Calculated properties

r2SCAN+rVV10 predicts that orthorhombic BaPtS2 in Cmcm, orthorhombic has a Ba 5p PDOS per atom integrated over occupied states of 6.0, a centre of gravity of the occupied Ba 5p states with respect to the top of the valence band of -13.53 eV, a Pt 5d PDOS per atom integrated over occupied states of 8.7, a centre of gravity of the occupied Pt 5d states with respect to the top of the valence band of -3.49 eV, a S 3p PDOS per atom integrated over occupied states of 4.9 and a centre of gravity of the occupied S 3p states with respect to the top of the valence band of -3.85 eV. r2SCAN+rVV10 predicts that monoclinic CsHgInBr4 in C2/m, monoclinic has an E_hull of 91 meV per atom, a cohesion energy of 2.57 eV atom⁻¹, a ρ_calc of 4.77 g/cm3 and a formation energy E_f calculated with spin–orbit coupling (SOC) of -1.111 eV atom⁻¹. r2SCAN+rVV10 gives Fr2NaPuI6 in Fm-3m an electron effective mass for density of states calculations of 12 m_0, a conduction-band effective DOS at 300 K of 9.8e+20 cm^-3, a splitting between the lowest CB and the next like-spin CB of 0.07 eV, a valence band DOS mass of 20 m_0, an effective density of states at the valence band edge at 300 K of 2.3e+21 cm^-3 and an energy separation to the next valence band of the same spin of 0.04 eV. r2SCAN+U shifted to the HSE06 gap gives MgFeSi2O6 in C2/c a photon energy at which the direct absorption coefficient reaches 1 μm⁻¹ of 3.85 eV, a calculated blueshift of the absorption onset from the bandgap of 0.38 eV, a photon energy at which the direct absorption coefficient reaches 10 μm⁻¹ of 6.56 eV, an absorption coefficient at 589 nm from direct transitions of 0.00 per μm and an ideal solar cell efficiency for a 0.5 μm thick absorber with direct absorption only of 0.1 %.